First-principles data

Cd4S2SeTe in C2 by PBEsol → formation energy -0.53 eV/atom
intermetallic Pt9AlSn2 in P4/mmm by r²SCAN → formation energy -0.51 eV/atom
C24H15F6O8PSe8 in P-1 by PBEsol+D3(BJ) (remark: doubtful: it includes the strain energy of another functional's geometry) → formation energy -0.38 eV/atom
cuprous telluride (Cu2Te) in P4/nmm by rVV10 → formation energy 0.10 eV/atom [lab value: Cu2Te (phase not stated): formation enthalpy = -10 kcal/mol, or -0.145 eV/atom (298 K)]
lithium niobium selenide LiNbSe3 in R-3 by MACE-MPA-0 (machine-learned potential) → formation energy -0.80 eV/atom
VCu7 in Fm-3m by HSE06 → formation energy 0.06 eV/atom
intermetallic Nb3Mn2Ag in P4/mmm by RPA@r²SCAN (remark: doubtful: it includes the strain energy of another functional's geometry) → formation energy 0.07 eV/atom
calcium copper arsenide CaCu5As4 in P-3m1 by PET-MAD-S 1.6 (machine-learned potential) → formation energy -0.19 eV/atom
intermetallic TaNiAgAl in F-43m by r²SCAN → formation energy 0.06 eV/atom
Mo3ZrSe2Te6 in P3m1 by HSE06 (remark: doubtful: it includes the strain energy of another functional's geometry) → formation energy -0.55 eV/atom
Cs3TeO3F3 in R3 by SevenNet-l3i5 (machine-learned potential) → formation energy -1.99 eV/atom
Bi2SbTe3 in P-3m1 by rev-vdW-DF2 → formation energy -0.19 eV/atom
intermetallic Co2Ti3Al3 in P4/mmm by HSE06 → formation energy -0.35 eV/atom
Ca2GeTe4 in P2_1/m by r²SCAN+SOC (remark: doubtful: it includes the strain energy of another functional's geometry) → formation energy -0.98 eV/atom
intermetallic Ir3CuAl4 in Pmmm by PBEsol → formation energy -0.76 eV/atom
Co4ZrHf2Ge2Si2 in Immm by r²SCAN+rVV10 → formation energy -0.72 eV/atom